Simulation summary

methylated amorphous SiO2 (a model of SiOCH), with 2.8 Si-CH3 and 1.4 OH per nm², reaction C-H* + RuO4 → C-(RuO4·H)* at a full inhibitor layer of pivalic acid (bound by tBuCOOH + OH* → C5H9O2* + H2O; 0.7 per nm²), 1.45 nm² cell, gas at 10 Pa
functional: transition-state theory on optB88-vdW//r2SCAN+rVV10
remark: not checked against measurements; one patch of a glass that a learned potential made; the slab may have a lower form; with estimated vibrations
log10 of the rate constant of the reaction from the adsorbed state in s⁻¹ (250 °C): -2.1